crystal; symmetry; case; theory; remark; result
bixbyite In2O3; Ia-3; Ge on In's site next to N on O's site, charge 0, on the In site with 6 O at 2.18 Å; r2SCAN meta-GGA; such values missed their lab check; "mean initial-state O 1s binding energy shift of 2 atoms at 2.2 Å from the defect centre, relative to the pristine crystal 0.01 eV; initial-state shift in O 1s core-electron binding energy (ΔCEBE) from its perfect-crystal value, for a single atom 2.3 Å from the defect center 0.17 eV; initial-state shift in O 1s core-electron binding energy (ΔCEBE) from its perfect-crystal value, for a single atom 2.4 Å from the defect center 0.17 eV; initial-state shift in O 1s core-electron binding energy (ΔCEBE) from its perfect-crystal value, for a single atom 3.0 Å from the defect center 0.20 eV; mean initial-state O 1s binding energy shift of 2 atoms at 3.4 Å from the defect centre, relative to the pristine crystal -0.14 eV; initial-state shift in O 1s core-electron binding energy (ΔCEBE) from its perfect-crystal value, for a single atom 3.5 Å from the defect center -0.08 eV"
polar orthorhombic (Pca21) HfO2 with Sm on 12.5% of the cation sites and compensating vacancies on 3.12% of the O sites; -; stress-free, one quasi-random Hf28Sm4O62 cell, single domain, axis 1 the long one and 3 along the polarization as counted from fluorite; r2SCAN+rVV10; not checked against measurements; "piezoelectric modulus e33 -0.91 C/m²; piezoelectric modulus e31 -0.36 C/m²; piezoelectric modulus e32 -1.12 C/m²; piezoelectric modulus e15 0.19 C/m²; piezoelectric modulus e24 0.65 C/m²"
wurtzite AlN; P63mc; interstitial C, net spin 1 μB at charge -1 and 0 μB at charge -2, in a metastable form at charge -2; r2SCAN meta-GGA; -; "configuration-coordinate difference ΔQ between the q = -1 and q = -2 equilibrium geometries 2.07 amu^½ Å; largest atomic displacement between the -1 and -2 charge states 0.26 angstrom"
SiCl(NH₂)⁻ formation by gas-phase elimination of atomic Cl from SiCl₂(NH₂)⁻; -; -; ωB97M-V//ωB97X-D3(BJ); not checked against measurements; dissociation energy at 0 K 4.86 eV
BAs; F-43m; γ-line for a rigid shift of 1/6[11-2] on the (111) plane, glide-type plane, not shuffle; r2SCAN meta-GGA; not checked against measurements; "unstable stacking fault energy γ_usf with relaxation only normal to the slip plane 2486 mJ/m²; u_max/u_slip on the γ-line, with relaxation only perpendicular to the slip plane 0.5; ideal shear strength (atoms relaxed only normal to the slip plane) 43.23 GPa; generalized stacking fault energy (GSFE) at the end of the slip path, relaxed only normal to the fault plane 58.1 mJ/m²"
the reaction CH3C(C)CH3* → CH3C(C)CH2* + H* on Mo/N-terminated β-Mo2N(001); -; -; harmonic transition-state theory on r2SCAN+rVV10//rev-vdW-DF2; the same calculation in rev-vdW-DF2 missed its lab check on barriers; "log10 of the forward rate constant in s⁻¹ at 200 °C 5.8; log10 of the forward rate constant in s⁻¹ at 300 °C 6.9; log10 of the forward rate constant in s⁻¹ at 400 °C 7.7; lg(k_rev/s⁻¹) at 300 °C, site-normalised, unit coverages 5.1"
NH₄⁺-assisted cleavage by F⁻ of the Si–Ge bond in a Si(GeH₃)(OH)₂-GeH₃ cluster representing SiGe in water; -; reactants plus 3 explicit H2O, preformed etchant complex conc. 1 M, associative mechanism; ωB97M-V/SMD//B3LYP-D4; "this method missed its lab check; ωB97M-V's barriers for Ge and SiGe are far above those from measured etch rates"; "Gibbs free energy barrier at 25 °C (largest rise from the reactants or any preceding minimum) 35.0 kJ/mol; log10 of the reaction rate per bond in 1/s from the Eyring equation at 25 °C with the preassociated etchant complex at 1 M 6.7"
free-standing wz-ZnO(11-20) (bulk space group P6_3mc, thickness of 10 cation layers); -; 1 O removed per 29 Å² of each surface, with 2 F added in place of each; one-shot HSE06 on r2SCAN+rVV10 orbitals and geometries; "this method missed its lab check; the k-mesh can miss a band edge"; IP (bulk VBM, average of both sides) 7.61 eV
the reaction Ir(acac)(CO)2* → Ir(CH3C(O)CC(CH3)O)(CO)2* + H* on Ir(111) precovered with 5.6 CO per nm²; -; 1.61 nm² cell, acac: acetylacetonate; rev-vdW-DF2; -; "r(C···H) of the scissile bond in the transition structure 1.45 angstrom; imaginary frequency of the transition state (magnitude, rigid slab) 653 cm-1; Bader charge on the adsorbate in the transition state (net) -0.11 e; zero-point energy correction to the forward activation energy -0.21 eV"
nitrogen substituting for oxygen in amorphous indium gallium zinc oxide (In:Ga:Zn = 2:2:1); -; at an O site with original In–O bond lengths of 2.05, 2.07 and 2.14 Å; r2SCAN meta-GGA; "a learned potential made the glass; not checked against measurements, and a related check on crystals missed; a single hole may be bound too weakly; one site in one model"; "donor ionization energy (+/0) 0.56 eV; Ec − ε(0/-) 0.57 eV; ε(+/0) − Ev 0.74 eV; acceptor ionization energy (0/-) 0.74 eV"
Al/Ta co-substituted rutile TiO₂ (1 Al and 1 Ta per 16 f.u., each replacing one Ti); -; lowest arrangement found, stress-free, space group Fmmm, the ideal rutile cell's axes a ≤ b; DFT-LDA; the same calculation in PBEsol on the r2SCAN+rVV10 structure missed its lab check; "high-frequency dielectric constant along a 6.99; optical dielectric constant along the b axis 6.99; clamped-ion dielectric constant in the c direction 8.29"
gaseous AsHBr; -; name: bromohydridoarsenic; ωB97X-D3(BJ); -; "charge on the As atom from Hirshfeld population analysis (HPA) 0.14 e; charge on the H atom from Hirshfeld population analysis (HPA) -0.02 e; charge on the Br atom from Hirshfeld population analysis (HPA) -0.12 e; spin population (Hirshfeld) of the arsenic atom 0.86; spin population (Hirshfeld) of the hydrogen atom 0.03; spin population (Hirshfeld) of the bromine atom 0.12"